First-principles data

crystal & case & method & remark & result \\
\hline
Ga vacancy near the Al$_2$O$_3$/Ga-terminated GaAs(001) interface & 0.1 Å into the GaAs from interface 1, the upper cation-terminated (001) face of GaAs against Al2O3, at a site bonded to 2 As + 3 O & DFT (r2SCAN) & one site in one model; one charge is only metastable; includes a wider rearrangement of the stack; the defect moves or rebonds away from this site; not converged with the cell's size; the same calculation in HSE06 missed its lab check & defect transition level (+1/-1) above E$_V$ of GaAs -0.04 eV \\
HfO$_2$/GaAs(110) with Ga_As near the interface & 7.3 Å into the GaAs from interface 1, the upper (110) face of GaAs against HfO2, at a site bonded to 4 Ga & HISS & one site in one model; one charge is only metastable; the same calculation in HSE06 missed its lab check & defect transition level (+2/+1) above E$_V$ of GaAs -0.19 eV \\